DFT results

[r²SCAN] single silicon atom adsorbed on the palladium-terminated (11-20) face of Pd2Si in the Fe2P structure, most stable termination, unreconstructed (remark: not checked against measurements; a lower path may exist; no saddle was resolved above the path's highest minimum; the saddle point is unconfirmed; this ideal face wouldn't be stable in equilibrium; the crystal distorts easily, so it may depend on the cell): imaginary frequency of the transition state for diffusion along [001] (absolute value) = 0.3 THz